Relaxed structures from a DFT study of a C vacancy near the interface of SiO2 on 4H-SiC(1-100)

They can include metastable forms and reference structures, such as a clean host or a free molecule. Learned potentials proposed many of the starting structures, and made any amorphous part.

A periodic cell (C79H4O69Si112, charge +1, net moment 1 μB), relaxed in r2SCAN:
264
Lattice="12.3112 0 0 0 10.0772 0 -0.1149 0.7693 25.09" pbc="T T T"
Si 7.63 5.17 0.182
Si 4.531 5.279 0.166
C 7.766 7.075 0.195
C 1.492 7.185 0.233
C 4.607 7.193 0.152
H 3.038 10.033 0.171
Si 10.752 5.146 0.346
Si 1.482 5.295 0.308
C 10.745 7.038 0.369
C 6.079 4.579 1.049
Si 6.168 7.775 1.044
Si 6.1 2.695 1.135
Si 3.029 2.785 1.117
C 9.157 4.544 1.13
Si 3.058 7.765 1.121
Si 9.187 2.7 1.225
Si 12.297 2.654 1.157
C 12.303 4.539 1.174
C 3.037 4.678 1.182
Si 9.216 7.761 1.191
Si 12.284 7.763 1.177
C 3.046 9.633 1.195
C 12.236 9.642 1.19
C 6.171 9.658 1.157
C 9.195 9.656 1.177
Si 1.501 0.198 2.034
Si 4.596 0.207 2.015
C 1.531 2.09 2.031
C 4.554 2.105 2.003
Si 7.668 0.191 2.086
Si 10.725 0.189 2.091
C 7.636 2.087 2.071
C 10.746 2.083 2.075
C 6.156 7.118 2.847
Si 6.114 5.218 2.869
Si 9.183 5.213 2.913
Si 12.285 5.203 2.945
Si 3.048 5.253 2.942
C 3.057 7.141 2.914
C 9.209 7.11 2.944
C 12.287 7.104 2.94
Si 1.515 2.709 3.813
Si 4.573 2.711 3.794
Si 7.653 2.705 3.829
Si 10.743 2.704 3.834
C 1.513 4.598 3.843
C 4.587 4.601 3.805
C 7.647 4.594 3.804
C 10.731 4.591 3.82
Si 1.515 7.75 3.812
Si 7.668 7.735 3.808
Si 10.747 7.734 3.826
Si 4.611 7.755 3.766
C 1.501 9.638 3.82
C 4.598 9.643 3.801
C 7.671 9.623 3.849
C 10.737 9.622 3.853
Si 3.05 0.189 4.689
Si 6.125 0.186 4.705
Si 9.206 0.179 4.734
Si 12.28 0.188 4.715
C 3.045 2.084 4.703
C 6.112 2.08 4.695
C 9.202 2.077 4.724
C 12.284 2.085 4.716
Si 1.506 5.226 5.613
Si 4.591 5.228 5.577
Si 7.659 5.223 5.584
Si 10.736 5.225 5.596
C 1.511 7.121 5.602
C 4.609 7.125 5.555
C 7.672 7.115 5.595
C 10.742 7.115 5.603
Si 3.069 7.747 6.445
Si 3.044 2.71 6.47
Si 6.123 2.7 6.46
Si 9.207 2.699 6.495
Si 12.273 2.711 6.486
C 3.052 4.598 6.501
C 6.119 4.588 6.469
C 9.204 4.59 6.487
C 12.27 4.598 6.509
Si 6.135 7.741 6.468
Si 9.211 7.738 6.495
Si 12.274 7.746 6.48
C 3.045 9.637 6.476
C 6.129 9.628 6.485
C 9.214 9.625 6.514
C 12.28 9.634 6.498
C 4.584 2.075 7.337
C 1.496 2.104 7.372
C 7.661 2.071 7.362
C 10.751 2.08 7.409
Si 1.504 10.283 7.36
Si 4.587 10.257 7.352
Si 7.669 10.255 7.373
Si 10.752 10.258 7.401
Si 6.122 5.214 8.235
C 3.092 7.109 8.228
C 6.144 7.107 8.248
Si 3.059 5.22 8.281
Si 9.204 5.214 8.264
Si 12.255 5.222 8.288
C 9.22 7.109 8.287
C 12.255 7.111 8.274
Si 1.528 7.816 8.941
Si 4.591 2.691 9.088
Si 7.659 2.692 9.128
C 7.652 4.579 9.105
Si 4.622 7.727 9.133
C 4.588 9.606 9.13
C 1.498 9.658 9.146
Si 1.483 2.69 9.156
Si 10.747 2.689 9.197
C 1.489 4.629 9.202
C 4.603 4.583 9.178
C 10.725 4.586 9.217
Si 7.676 7.734 9.152
Si 10.741 7.737 9.206
C 7.676 9.619 9.153
C 10.758 9.619 9.196
C 3.05 2.036 9.939
C 6.102 2.054 9.973
C 9.191 2.06 10.035
Si 3.055 10.21 10.015
Si 6.124 10.249 10
C -0.018 2.067 10.144
Si -0.024 10.221 10.115
Si 9.21 10.255 10.053
Si 7.641 5.206 10.851
C 4.639 7.087 10.925
C 7.676 7.107 10.942
Si 1.485 5.156 10.998
Si 4.649 5.192 10.987
Si 10.7 5.216 11.017
C 10.737 7.107 11.034
O 1.546 6.935 11.433
Si 3.032 2.671 11.641
Si 6.059 2.652 11.728
Si 9.2 2.655 11.809
C 9.112 4.53 11.789
C 3.039 4.576 11.788
Si 6.176 7.782 11.844
C 3.042 9.519 11.808
C 6.125 9.654 11.77
C 9.212 9.666 11.842
C 6.198 4.526 11.868
C 12.251 4.64 11.945
Si 3.177 7.677 11.868
Si 9.163 7.792 11.888
C -0.006 9.521 11.945
Si -0.027 2.727 11.958
Si 12.196 7.628 12.09
C 4.501 2.063 12.622
C 7.594 2.093 12.645
C 1.599 2.026 12.674
C 10.728 2.048 12.737
Si 1.559 10.192 12.733
Si 4.585 10.246 12.673
Si 7.639 10.306 12.684
Si 10.744 10.246 12.809
O 8.691 4.925 13.158
O 3.412 6.915 13.295
Si 7.146 4.427 13.535
Si 3.001 5.34 13.497
O 6.392 7.478 13.468
O 8.98 7.539 13.521
Si 0.041 5.678 13.563
H 10.659 2.421 13.77
O 7.303 2.814 13.897
O 2.095 2.527 13.97
H 4.611 9.777 14.072
Si 3.744 2.749 14.166
O 1.53 5.423 14.153
O 7.608 9.701 14.197
O 1.742 9.692 14.258
O 3.958 4.379 14.382
Si 7.661 8.073 14.356
O 10.789 9.751 14.366
O 11.373 5.343 14.807
O 6.601 5.113 14.851
O 4.193 2.057 15.524
Si 1.76 8.997 15.722
O 2.789 7.736 15.776
O 7.67 7.809 15.945
Si 11.174 9.428 15.917
O 0.22 8.52 15.968
O 11.077 3.201 16.365
Si 11.372 4.8 16.352
Si 6.12 5.157 16.395
O 5.089 6.412 16.481
O 11.533 0.7 16.7
O 9.954 8.718 16.666
O 2.269 10.1 16.799
Si 3.996 7.526 16.863
Si 4.211 2.84 16.951
O 5.513 3.773 16.974
O 2.988 3.888 17.095
O 0.506 5.011 17.09
O 10.169 5.511 17.141
O 4.62 9.033 17.112
O 7.474 5.264 17.213
Si 8.492 8.366 17.273
Si 11.706 2.114 17.402
O 0.941 2.492 17.674
Si 1.556 3.987 17.82
Si 3.59 10.151 17.763
O 4.17 1.578 17.971
Si 8.811 5.548 18.028
O 7.739 9.647 17.969
O 3.256 7.099 18.241
O 8.648 7.152 18.369
O 11.021 2.181 18.857
O 8.88 4.372 19.152
O 3.192 9.588 19.227
O 1.819 4.39 19.356
Si 8.002 10.212 19.508
Si 3.336 8.004 19.588
O 9.576 9.792 19.603
O 7.877 1.793 19.785
O 4.821 7.762 20.161
Si 8.558 3.25 20.317
O 11.69 8.156 20.327
Si 11.288 2.17 20.466
O 2.081 7.591 20.487
O 7.008 9.32 20.484
Si 10.674 9.38 20.717
O 0.214 3.081 20.946
Si 1.206 4.353 20.854
O 11.55 0.649 20.971
O 9.92 2.786 21.064
O 0.37 5.735 21.063
Si 0.596 7.342 21.071
Si 6.116 8.063 21.078
O 6.945 6.674 21.237
O 7.798 4.178 21.445
O 2.429 4.148 21.932
O 9.693 8.994 21.936
Si 7.814 5.65 22.161
O 9.252 6.437 22.344
O 5.497 8.333 22.541
O 0.6 7.907 22.572
Si 9.385 7.905 23.059
O 2.933 8.958 23.107
Si 2.739 4.508 23.48
Si 1.401 8.794 23.637
Si 4.471 8.928 23.611
O 4.091 5.418 23.748
O 7.322 5.47 23.711
O 0.77 10.311 23.681
O 4.96 10.495 23.738
O 7.645 0.902 23.855
O 10.494 0.876 23.884
O 1.455 5.423 23.9
O 8.006 8.25 23.895
H 10.694 5.493 24.028
O 10.657 8.136 24.045
Si 6.169 1.119 24.549
Si 11.982 1.042 24.558
Si 9.069 1.209 24.595
O 2.855 3.263 24.561
O 5.958 2.729 24.746
O -0.094 2.661 24.767
O 9.079 2.831 24.815

A periodic cell (C79H4O69Si112), relaxed in r2SCAN:
264
Lattice="12.3112 0 0 0 10.0772 0 -0.1149 0.7693 25.09" pbc="T T T"
Si 7.63 5.145 0.18
Si 4.533 5.253 0.169
C 7.767 7.051 0.2
C 1.493 7.159 0.239
C 4.609 7.167 0.157
H 3.038 10.004 0.181
Si 10.751 5.119 0.345
Si 1.482 5.268 0.31
C 10.746 7.011 0.373
C 6.082 4.552 1.046
Si 6.101 2.668 1.139
Si 3.03 2.755 1.115
C 9.155 4.516 1.125
Si 3.059 7.735 1.133
Si 6.169 7.748 1.055
Si 12.297 2.625 1.161
Si 9.187 2.672 1.229
C 12.303 4.51 1.169
C 3.038 4.649 1.177
Si 9.216 7.734 1.2
Si 12.284 7.733 1.187
C 3.046 9.602 1.204
C 6.171 9.631 1.166
C 9.196 9.628 1.185
C 12.236 9.612 1.198
Si 1.501 0.165 2.047
Si 4.595 0.176 2.028
C 1.532 2.058 2.029
C 4.554 2.075 2.002
Si 7.668 0.164 2.098
Si 10.727 0.159 2.103
C 7.636 2.061 2.073
C 10.745 2.053 2.075
Si 3.049 5.219 2.942
Si 6.115 5.19 2.871
Si 9.181 5.184 2.913
Si 12.284 5.17 2.944
C 3.057 7.107 2.918
C 6.155 7.09 2.853
C 9.207 7.08 2.949
C 12.287 7.071 2.943
Si 1.516 2.671 3.815
Si 4.572 2.678 3.798
Si 7.653 2.679 3.834
Si 10.744 2.671 3.837
C 1.514 4.561 3.832
C 4.59 4.568 3.797
C 7.646 4.568 3.803
C 10.727 4.559 3.809
Si 1.515 7.712 3.825
Si 4.609 7.722 3.782
Si 7.667 7.709 3.819
Si 10.747 7.701 3.837
C 1.502 9.599 3.828
C 4.597 9.611 3.812
C 7.671 9.597 3.856
C 10.738 9.59 3.862
Si 3.046 0.147 4.71
Si 12.285 0.146 4.735
Si 6.124 0.16 4.717
Si 9.207 0.153 4.745
C 3.045 2.041 4.7
C 12.284 2.041 4.711
C 6.112 2.054 4.697
C 9.202 2.052 4.724
Si 1.506 5.184 5.606
Si 4.592 5.192 5.573
Si 7.659 5.2 5.589
Si 10.733 5.189 5.587
C 1.511 7.08 5.605
C 4.604 7.089 5.566
C 7.669 7.093 5.603
C 10.741 7.08 5.604
Si 3.037 2.652 6.474
Si 6.12 2.681 6.466
Si 9.209 2.68 6.499
Si 12.28 2.652 6.487
C 3.056 4.544 6.47
C 12.265 4.543 6.474
C 6.119 4.569 6.469
C 9.203 4.57 6.484
Si 3.063 7.7 6.475
Si 6.13 7.72 6.483
Si 9.213 7.717 6.504
Si 12.274 7.698 6.497
C 3.047 9.585 6.496
C 6.128 9.609 6.493
C 9.215 9.606 6.519
C 12.279 9.583 6.516
C 4.586 2.052 7.339
C 1.495 1.996 7.367
C 7.661 2.062 7.362
C 10.749 2.057 7.406
Si 1.505 10.17 7.423
Si 4.584 10.234 7.371
Si 7.67 10.246 7.382
Si 10.756 10.235 7.417
Si 3.064 5.166 8.245
Si 6.117 5.211 8.238
Si 12.249 5.167 8.247
C 3.083 7.058 8.24
Si 9.208 5.211 8.264
C 6.137 7.105 8.265
C 9.22 7.106 8.293
C 12.247 7.058 8.261
Si 1.481 2.639 9.122
Si 4.585 2.688 9.093
Si 7.66 2.702 9.129
C 1.489 4.501 9.073
C 7.653 4.591 9.101
C 4.589 9.605 9.144
Si 10.754 2.686 9.198
C 4.605 4.581 9.175
C 10.724 4.582 9.208
Si 1.511 7.512 9.177
Si 4.6 7.724 9.153
Si 7.676 7.746 9.157
Si 10.756 7.732 9.212
C 7.678 9.63 9.158
C 10.761 9.616 9.205
C 1.503 9.494 9.255
C 3.044 2.028 9.935
C 6.106 2.072 9.974
C 9.191 2.077 10.032
Si 6.126 10.267 10.009
C -0.014 2.056 10.129
Si 3.059 10.195 10.06
Si 9.215 10.273 10.061
Si -0.024 10.202 10.155
Si 1.489 5.351 10.738
Si 7.645 5.255 10.842
C 7.685 7.156 10.948
Si 4.632 5.26 10.984
Si 10.724 5.278 11.004
C 4.609 7.158 10.958
C 10.774 7.171 11.047
Si 3.009 2.771 11.606
Si 6.061 2.717 11.717
C 2.998 4.695 11.722
Si 9.202 2.718 11.794
C 9.12 4.591 11.766
Si 6.174 7.834 11.848
C 6.137 9.711 11.786
Si -0.005 2.821 11.914
C 6.202 4.588 11.853
C -0.014 4.737 11.863
Si 9.191 7.845 11.89
C 3.101 9.642 11.88
C 9.222 9.726 11.858
O 1.567 7.41 11.965
Si 3.193 7.806 12.036
C -0.042 9.634 12.009
Si 12.227 7.743 12.199
C 4.498 2.175 12.602
C 7.596 2.153 12.639
C 1.596 2.118 12.658
C 10.735 2.161 12.724
Si 1.565 10.291 12.748
Si 4.616 10.37 12.69
Si 7.65 10.363 12.687
Si 10.741 10.364 12.826
O 8.696 4.981 13.141
O 3.6 6.947 13.378
Si 7.149 4.489 13.518
Si 3.001 5.427 13.459
Si 0.041 5.727 13.525
O 6.421 7.528 13.469
O 9.009 7.593 13.529
H 10.659 2.568 13.742
O 7.308 2.878 13.891
O 2.081 2.627 13.954
Si 3.73 2.833 14.139
O 1.538 5.535 14.13
H 4.684 9.935 14.101
O 7.626 9.755 14.204
Si 7.683 8.126 14.348
O 1.747 9.823 14.291
O 3.946 4.449 14.353
O 10.752 9.89 14.4
O 11.388 5.267 14.76
O 6.62 5.167 14.85
O 4.158 2.116 15.499
Si 1.744 9.066 15.716
O 2.771 7.807 15.766
O 7.673 7.84 15.94
O 0.207 8.565 15.926
Si 11.163 9.476 15.913
Si 11.352 4.783 16.311
O 11.062 3.183 16.376
Si 6.099 5.208 16.376
O 5.074 6.467 16.464
O 9.958 8.735 16.658
O 11.538 0.69 16.784
Si 3.982 7.583 16.838
O 2.236 10.134 16.84
Si 4.184 2.889 16.923
O 5.482 3.825 16.948
O 2.961 3.935 17.083
O 0.463 5.022 17.094
O 10.126 5.499 17.071
O 4.609 9.089 17.102
O 7.424 5.306 17.248
Si 8.501 8.38 17.264
Si 11.702 2.125 17.428
O 0.936 2.513 17.696
Si 1.533 4.017 17.814
Si 3.58 10.2 17.765
O 4.152 1.632 17.953
Si 8.8 5.56 18.003
O 7.746 9.656 17.976
O 3.248 7.155 18.223
O 8.674 7.165 18.359
O 11.016 2.213 18.884
O 8.888 4.383 19.133
O 3.219 9.635 19.242
O 1.809 4.414 19.353
Si 8.004 10.224 19.508
Si 3.341 8.044 19.578
O 9.578 9.81 19.618
O 7.88 1.807 19.778
O 4.822 7.778 20.155
Si 8.559 3.267 20.301
O 11.697 8.182 20.334
Si 11.281 2.193 20.487
O 2.084 7.629 20.478
O 7.008 9.335 20.489
Si 10.674 9.397 20.731
Si 1.208 4.369 20.853
O 11.54 0.672 20.995
O 0.209 3.103 20.966
O 9.91 2.811 21.077
O 0.38 5.756 21.059
Si 0.605 7.362 21.066
Si 6.115 8.074 21.075
O 6.947 6.686 21.229
O 7.784 4.191 21.422
O 2.436 4.152 21.924
O 9.696 8.99 21.946
Si 7.81 5.655 22.152
O 9.252 6.433 22.335
O 5.497 8.326 22.541
O 0.604 7.902 22.576
Si 9.388 7.895 23.063
O 2.936 8.94 23.116
Si 2.742 4.493 23.479
Si 4.472 8.908 23.622
O 4.095 5.4 23.746
O 7.32 5.463 23.7
Si 1.405 8.776 23.651
O 0.775 10.293 23.691
O 4.959 10.475 23.748
O 10.494 0.847 23.893
O 7.645 0.873 23.863
O 1.456 5.405 23.896
O 8.008 8.231 23.9
H 10.691 5.474 24.024
O 10.66 8.115 24.049
Si 11.982 1.016 24.57
Si 6.171 1.093 24.561
Si 9.069 1.18 24.606
O 2.856 3.242 24.553
O 5.963 2.704 24.749
O -0.095 2.634 24.768
O 9.078 2.802 24.817

A periodic cell (C79H4O69Si112, charge -2), relaxed in r2SCAN:
264
Lattice="12.3112 0 0 0 10.0772 0 -0.1149 0.7693 25.09" pbc="T T T"
Si 7.615 5.171 0.191
Si 4.518 5.283 0.179
C 7.751 7.076 0.203
C 1.48 7.189 0.239
C 4.595 7.198 0.155
H 3.028 10.036 0.176
Si 1.469 5.298 0.32
Si 10.738 5.15 0.358
C 10.732 7.042 0.376
Si 6.085 2.697 1.145
Si 3.017 2.788 1.13
C 9.141 4.546 1.129
C 6.065 4.582 1.052
Si 3.046 7.769 1.14
Si 6.151 7.777 1.065
Si 9.173 2.702 1.23
Si 12.285 2.655 1.163
C 12.29 4.542 1.175
C 3.025 4.683 1.186
Si 9.2 7.764 1.203
Si 12.271 7.766 1.193
C 3.034 9.637 1.199
C 12.224 9.644 1.192
C 6.156 9.661 1.162
C 9.18 9.659 1.179
Si 4.582 0.209 2.034
C 1.518 2.094 2.03
C 4.541 2.109 2.007
Si 1.49 0.2 2.05
Si 7.653 0.195 2.099
Si 10.712 0.192 2.102
C 7.622 2.092 2.069
C 10.731 2.087 2.068
Si 6.096 5.224 2.888
Si 9.166 5.218 2.925
C 3.041 7.145 2.92
C 6.13 7.123 2.858
C 9.188 7.114 2.944
C 12.274 7.109 2.944
Si 12.271 5.207 2.959
Si 3.033 5.257 2.959
Si 1.501 2.714 3.826
Si 4.558 2.717 3.812
Si 7.639 2.711 3.839
Si 10.729 2.709 3.84
C 1.499 4.603 3.843
C 4.571 4.609 3.813
C 7.629 4.599 3.804
C 10.713 4.596 3.813
Si 7.645 7.74 3.825
Si 10.729 7.738 3.84
Si 1.501 7.754 3.839
Si 4.583 7.758 3.807
C 1.49 9.643 3.82
C 4.584 9.647 3.806
C 7.654 9.629 3.848
C 10.722 9.627 3.848
Si 3.037 0.19 4.713
Si 6.111 0.191 4.723
Si 9.192 0.184 4.744
Si 12.267 0.191 4.729
C 3.033 2.09 4.702
C 6.099 2.086 4.695
C 9.187 2.083 4.714
C 12.268 2.088 4.703
Si 1.488 5.235 5.633
Si 4.567 5.238 5.608
Si 7.641 5.23 5.602
Si 10.72 5.233 5.606
C 1.494 7.128 5.607
C 4.568 7.133 5.592
C 7.64 7.122 5.591
C 10.719 7.122 5.592
Si 3.024 2.723 6.487
Si 6.108 2.709 6.477
Si 9.198 2.706 6.503
Si 12.261 2.718 6.49
C 3.034 4.613 6.51
C 6.102 4.597 6.474
C 9.187 4.595 6.48
C 12.248 4.602 6.492
Si 3.017 7.749 6.535
Si 6.107 7.748 6.499
Si 9.187 7.742 6.5
Si 12.256 7.747 6.504
C 3.036 9.639 6.478
C 6.115 9.637 6.485
C 9.199 9.632 6.501
C 12.27 9.637 6.486
C 1.482 2.102 7.344
C 4.571 2.086 7.335
C 7.651 2.079 7.355
C 10.737 2.082 7.39
Si 1.497 10.29 7.371
Si 4.572 10.265 7.373
Si 7.661 10.26 7.383
Si 10.745 10.258 7.407
C 12.228 7.118 8.238
Si 3.011 5.24 8.328
Si 6.099 5.23 8.259
Si 9.199 5.229 8.278
Si 12.248 5.237 8.297
C 2.997 7.132 8.333
C 6.106 7.121 8.264
C 9.184 7.119 8.256
Si 1.465 2.706 9.143
Si 4.574 2.716 9.101
Si 7.657 2.702 9.136
C 7.641 4.588 9.1
C 4.587 9.623 9.131
C 7.673 9.625 9.144
C 1.506 9.701 9.111
Si 10.748 2.706 9.194
C 1.46 4.583 9.165
C 4.586 4.603 9.183
C 10.715 4.585 9.203
Si 4.569 7.736 9.19
Si 7.66 7.736 9.164
Si 10.727 7.717 9.213
Si 1.386 7.817 9.23
C 10.762 9.621 9.168
C 3.039 2.064 9.926
C 6.099 2.069 9.962
C 9.189 2.059 10.02
Si 3.053 10.24 10.027
Si 9.23 10.247 10.042
Si 6.126 10.259 10.004
C -0.031 2.092 10.107
Si -0.004 10.262 10.091
Si 7.646 5.223 10.855
C 7.674 7.116 10.945
C 10.738 7.087 10.949
Si 1.373 5.241 10.981
Si 4.609 5.237 11.009
Si 10.721 5.247 11.028
C 4.599 7.129 10.971
Si 0.643 7.541 11.514
Si 3.023 2.718 11.63
Si 6.069 2.678 11.718
Si 9.226 2.645 11.804
C 9.119 4.523 11.774
C 3.014 4.596 11.771
Si 6.157 7.792 11.84
Si 9.254 7.763 11.847
C 0.088 9.566 11.82
C 3.138 9.631 11.821
C 9.251 9.642 11.814
C 6.163 9.67 11.768
C 6.199 4.548 11.862
Si 3.021 7.742 11.933
Si -0.031 2.701 11.951
C 12.201 4.54 11.983
C 4.531 2.112 12.603
C 7.607 2.093 12.625
C 1.617 2.039 12.67
C 10.737 1.972 12.71
Si 1.59 10.219 12.666
Si 10.847 10.162 12.722
Si 4.628 10.308 12.658
Si 7.692 10.302 12.656
O 0.113 7.093 13.11
O 8.699 4.916 13.155
O 3.459 6.904 13.35
Si 7.156 4.424 13.511
Si 3.016 5.345 13.479
O 6.409 7.491 13.471
O 9.013 7.526 13.496
Si 0.117 5.544 13.562
H 10.675 2.333 13.746
O 7.314 2.812 13.889
O 2.134 2.503 13.982
Si 3.772 2.771 14.13
H 4.674 9.848 14.065
O 1.577 5.226 14.206
O 1.734 9.716 14.221
O 7.664 9.704 14.182
Si 7.704 8.073 14.306
O 10.85 9.727 14.323
O 4.012 4.387 14.367
O 11.412 5.266 14.818
O 6.652 5.104 14.86
O 4.222 2.068 15.502
Si 1.77 9.007 15.653
O 2.797 7.746 15.77
O 7.696 7.808 15.917
Si 11.207 9.411 15.858
O 0.254 8.527 16.005
Si 11.378 4.774 16.343
O 11.059 3.18 16.416
Si 6.126 5.156 16.372
O 5.101 6.412 16.482
O 9.984 8.72 16.647
O 11.524 0.679 16.696
O 2.295 10.11 16.749
Si 4.002 7.526 16.832
Si 4.222 2.84 16.916
O 5.514 3.785 16.986
O 2.988 3.871 17.108
O 0.489 4.984 17.144
O 10.171 5.5 17.132
O 4.64 9.025 17.115
Si 8.52 8.366 17.223
O 7.453 5.271 17.25
Si 11.709 2.078 17.403
O 0.943 2.461 17.703
Si 3.597 10.158 17.714
Si 1.557 3.958 17.822
O 4.189 1.577 17.949
Si 8.816 5.56 18.007
O 7.767 9.646 17.954
O 3.271 7.096 18.227
O 8.669 7.165 18.35
O 11.031 2.141 18.874
O 8.894 4.388 19.155
O 3.185 9.601 19.191
O 1.833 4.357 19.369
Si 8.007 10.213 19.484
Si 3.333 8.023 19.551
O 9.58 9.805 19.618
O 7.879 1.799 19.772
O 4.808 7.784 20.162
Si 8.561 3.261 20.301
O 11.687 8.162 20.342
Si 11.284 2.165 20.474
O 2.08 7.615 20.468
O 7.007 9.327 20.471
Si 10.669 9.385 20.731
Si 1.208 4.348 20.854
O 11.544 0.651 21.008
O 0.201 3.088 20.967
O 9.913 2.79 21.064
O 0.385 5.742 21.055
Si 0.607 7.351 21.065
Si 6.105 8.079 21.072
O 6.929 6.684 21.24
O 7.791 4.185 21.437
O 2.423 4.148 21.945
O 9.681 8.99 21.941
Si 7.801 5.656 22.16
O 9.239 6.441 22.34
O 5.488 8.353 22.536
O 0.61 7.906 22.57
Si 9.372 7.905 23.067
O 2.925 8.97 23.113
Si 2.728 4.515 23.494
Si 4.463 8.933 23.622
O 7.31 5.476 23.708
Si 1.394 8.796 23.651
O 0.753 10.31 23.681
O 4.951 10.502 23.739
O 4.08 5.427 23.751
O 7.631 0.905 23.859
O 10.48 0.879 23.889
O 1.444 5.432 23.904
O 7.991 8.247 23.895
H 10.68 5.507 24.035
O 10.646 8.135 24.047
Si 11.969 1.042 24.57
Si 6.157 1.122 24.564
Si 9.055 1.211 24.607
O 2.846 3.268 24.565
O 5.946 2.733 24.748
O -0.105 2.662 24.765
O 9.062 2.834 24.813
